DFT results

LAK on r2SCAN geometries run on non-crystalline InGaZnO₄ formed by cooling at 3 kelvin per picosecond, O atom (bonded to 2 Ga and 1 Zn; 2.76 Å from the defect) at an O vacancy holding one H (charge +1; as H on metal; the missing O was bonded to 2 In and 1 Ga; nearest metals Ga at 1.8 Å, In at 2.0 Å, In at 2.4 Å, Zn at 3.2 Å and Zn at 3.3 Å) (remark: such values missed their lab check; a learned potential made the glass) finished: ¹⁷O quadrupolar coupling constant C_Q = 4.71 MHz